r2SCAN+D3(BJ) gives a sheet of In4TeSe2S [Cm] (1 layer) a mean distance to the nearest neighbour of 2.629 Å, a height between the outermost atoms of 5.561 Å, a lattice constant a of 4.058 Å and a lattice constant b of 6.999 Å.

DFT-LDA gives the (10-10) surface of omega-phase titanium (t_film = 16.7 Å) a surface energy of 2.40 J/m2. Experimentally, Ti (phase not stated) has a mean surface energy of 1.7 J/m² (high temperature, printed temperature unit doubtful).

DFT (PBEsol) predicts that a neutral O vacancy (3-fold site) in MgV2O6 (magnesium metavanadate) [C2/m, No. 12] (27-site supercell, all Δμ = 0 relative to the elemental phases) has a formation energy of 4.53 eV.

DFT-LDA predicts that an atomically thin sheet of 1T-titanium diselenide (2 ML) has a density of states within about 0.2 eV of the Fermi level of 0.305 states/eV per atom.

DFT (PBE) gives a neutral Te vacancy in a sheet of MoSeTe (36-atom simulation cell) (remark: doubtful) an electron affinity of 4.52 eV.

WC predicts that an atomically thin sheet of STe3W2 has a calculated band gap of 1.07 eV.

HSE06 hybrid DFT gives Bi substituting for Se (site 3 of 4) in Ga3InSe4 [P3m1, No. 156] (1/16 substitution) (remark: doubtful) a net spin moment of the cell of 0.500 μB and a largest spin moment on one atom of 0.157 μB.

r2SCAN meta-GGA predicts that a neutral Cd vacancy in spinel cadmium chromium selenide (28-atom simulation cell) (remark: doubtful: the moment doesn't fit the electron count, so bands are partly filled on this k-mesh) has a net spin moment of the cell of 22.11 μB and a largest spin moment on one atom of 3.177 μB.

DFT (PBEsol) predicts that the (010) surface of GeSiTiZr [P21/m, No. 11] (t_film = 7.4 Å) has a density of states within about 0.2 eV of the Fermi level of 0.649 states/eV per atom.

DFT (PBE) predicts that the (001) surface of Zr2TiN3 [I4/mmm] (6.8 Å film) has a surface energy of 1.13 J/m2.

PET-OMat-S (machine-learned potential) predicts that the (100) surface of HfNZr [Pmn21, No. 31] (t_film = 6.6 Å) has a surface energy of 2.09 J/m2.

PBE+D3 predicts that the (100) surface of Li2GeO3 (lithium metagermanate) [Cmc21, No. 36] (t_film = 9.6 Å) (remark: doubtful: it includes the strain energy of another functional's geometry) has a surface energy of 0.86 J/m2.